Calculated properties

Compound & System & Functional & Shortest Re-Mo distance from the solute [Å] & Bader charge of the Re solute [e] & Voronoi volume of the Re solute [Å³] \\
\hline
bcc Mo Σ19 (116)[1-10] symmetric tilt grain boundary containing Re & lowest-energy site, one solute atom per 0.61 nm² & r²SCAN & 2.54 & -0.93 & 14.5 \\